compound, symmetry, method, total magnetic moment per atom [μB per atom]
orthorhombic hexavanadium tridecaoxide, "Fmmm, no. 69", r²SCAN, 0.00
monoclinic Cu₂Li₂TeO₆, "C2/m, no. 12", r²SCAN, 0.00
K2CoV2O7, P-421m, r2SCAN+U, 0.25
BiRuO4, C2/c, r²SCAN, 0.00
orthorhombic ZnCa₃, "Cmcm, no. 63", r²SCAN, 0.07
CuNiO2, C2/m, r2SCAN+U, 0.00
monoclinic WV₃Se₈, "Cm, no. 8", r2SCAN+rVV10, 0.00
Pu2O2S, P-3m1, r²SCAN, 0.00